We ran HISS on MoPtAl2 (P4/mmm) (remark: doubtful: differences from other cells or methods may come from unequal k-meshes, smearings or other settings; without LO-TO splitting) and found that its top zone-centre optical mode is 360 cm^-1.
We ran r²SCAN on Zn₂PbCs₂O₄ (C2/m, No. 12) (remark: without LO-TO splitting) and found that its top zone-centre optical mode is 487 cm^-1.
When AlRhTa (Imma, No. 74) is calculated with r²SCAN (remark: without LO-TO splitting), the top zone-centre optical mode is 521 cm^-1.
When GaAgNiSr (R3m, No. 160) is calculated with GGA-PBEsol (remark: without LO-TO splitting), the top zone-centre optical mode is 211 cm^-1.